ZnMnO2 in P3m1 by r2SCAN+U => density 5.04 g/cm³, energy above competing phases 13 meV/atom